{"compound": "Co_Al substitution at the Σ3 (111)[11̄0] STGB in CsCl-type NiAl", "system": "7.04 solute atoms per nm²", "method": "r2SCAN", "shortest Co-Ni distance [Å]": 2.33, "shortest Co-Al distance [Å]": 2.81, "Bader charge of the Co solute [e]": 0.13, "expansion normal to the boundary, relative to the clean one [Å]": -0.01, "magnetic moment of the Co solute [μB]": 1.92}